Calculated properties

The etch step *Hf + *OH + HF(g) → *Hf-F + H2O(g) (HF turning OH into H2O) on hydroxylated monoclinic HfO2(-111), with 2.3 terminal OH, 2.3 bridging OH and 2.3 H2O per nm² (1.31 nm² cell) was studied in HSE06-D3(BJ)//r2SCAN+rVV10 (remark: not checked against measurements), where its ΔE_ads before reaction (negative if bound) equals -0.78 eV, its reaction energy from the separated reactants to the separated products equals -0.30 eV, its energy of reaction at the most favorable site found, from isolated reactants to desorbed products equals -0.45 eV and its reaction energy with products still adsorbed, relative to the separated reactants equals -1.37 eV. Within transition-state theory on r2SCAN+rVV10, the reaction MoO2Cl2 → MoO2Cl* + Cl* at a full inhibitor layer of butylphosphonic acid (bound by BuPO3H2 → PC4H10O3* + ½ H2; 5.7 per nm²), less one molecule per cell, on clean Ru(0001) surface (1.57 nm² supercell, gas pressure 10 Pa) (remark: not checked against measurements; from a constrained structure, not a true saddle; the product can fall back, so it assumes a further step that takes 1 s; the reference layer relaxed to a lower form; with estimated vibrations) is found to have a common logarithm of the net per-site reaction rate in s⁻¹ at 250 °C, competition from other reactions ignored of -3.2, a common logarithm of the net per-site reaction rate in s⁻¹ at 400 °C, competition from other reactions ignored of -2.5 and a common logarithm of the net per-site reaction rate in s⁻¹ at 550 °C, competition from other reactions ignored of -2.0. The removal of one surface atom as SiF4(g) on alpha-cristobalite SiO2(101) initially bearing 4.9 × 10¹⁴ F/cm², with one O replaced by 2 F at each of 3.7 × 10¹⁴ sites/cm² (in-plane supercell area: 1.63 nm2) was studied in RPBE//r2SCAN+rVV10 (remark: not checked against measurements; an upper bound), where its ΔE_rem (minimum over sites found, any ligands supplied by the surface) equals 0.99 eV. the gas-phase dissociative ionization e⁻ + SiHFBrI → SiFBrI + H⁺ + 2 e⁻ was studied in CCSD(T)//ωB97X-D3(BJ) (remark: not checked against measurements), where its reaction threshold energy from thermochemistry at 0 K equals 17.43 eV. An O atom (of a hydroxyl; neighbours Ga at 1.89 Å (which has 5 O), Ga at 1.96 Å (5 O); H at 0.980 Å; 0.98 Å from the defect) at interstitial H (charge -1; as a hydroxyl; nearest metals Ga at 2.4 Å, Ga at 2.4 Å, Ga at 2.5 Å, Ga at 2.8 Å and Ga at 3.2 Å) in amorphous Ga2O3 was studied in LAK on r2SCAN geometries (remark: such values missed their lab check; a learned potential made the glass; metals trap two of the electrons, and in HSE06 such forms are almost never as stable as charge +1; includes a lasting rearrangement of the glass), where its ¹⁷O quadrupolar coupling constant C_Q equals 6.72 MHz and its asymmetry parameter of the nuclear quadrupole interaction equals 0.61. Within RPBE ΔSCF on r2SCAN+rVV10 geometries, a surface Si atom (bonded to 4 Ni and Si, and to C of the adsorbate; 0.1 Å above the adsorbate-free surface's top heavy atom) beside intact adsorbed EtCOOH on bare, unpassivated NiSi(010) (space group No. 62, Pnma setting, b shortest) (coverage = 0.89/nm2) (remark: its lab check passed, but had no case like this; the thin slab distorts; the surface is metastable, as it has a lower form; at best metastable, as a reacted form is lower; a bond of the surface opens) is found to have a Si 2p3/2 BE (vs. EF, one-point calibration to experiment) of 99.26 eV and a ΔBE(Si 2p3/2) vs. the substrate peak of -0.41 eV. a free pair of neutral palladium and cadmium atoms (for the lowest-energy unrestricted determinant found) was studied in scalar-relativistic Hartree-Fock (remark: unlike r2SCAN's), where its number of unpaired electrons (nα − nβ) at r = 0.45 Å equals 6, its number of unpaired electrons (nα − nβ) at r = 1.1 Å equals 4 and its number of unpaired electrons (nα − nβ) at r = 1.3 Å equals 2. Within ωB97M-V//r2SCAN+rVV10, the reaction Si-H* + SiPh(OMe)3 → Si-SiPh(OMe)2* + MeOH (ligand exchange on a hydrogen-ended surface) on Si(100)-(2×1), with one H on each dimer atom (1.18 nm² cell) (remark: not checked against measurements) is found to have an activation energy from the adsorbed state of 2.01 eV, a transition state energy with respect to the isolated reactants of 1.37 eV, a barrier for the back reaction of the adsorbed products of 1.20 eV and a maximum uphill energy along the full pathway through desorption, from any state to any later one of 2.01 eV.